Calculated properties

gaseous CrBr2⁻, sextet, anion of: chromium dibromide; ωB97X-D3(BJ); distance between the central Cr atom and a coordinating Br atom 2.463 angstrom; Br–Cr–Br interatomic angle 180 degrees